{"formula": "rhombohedral magnesium gallium iridium fluoride Mg8GaIr7F48", "sg": "R-3", "xc": "DFT (r2SCAN)", "remark": "the magnetic order is undecided", "total magnetic moment per atom [μ_B/atom]": 0.12}